{"formula": "Si4As7N", "sg": "R3, rhombohedral", "xc": "rev-vdW-DF2", "remark": "doubtful: it includes the strain energy of another functional's geometry", "energy of mixing from SiN2 and SiAs2 in the Pa-3 structure [meV/atom]": 156.5}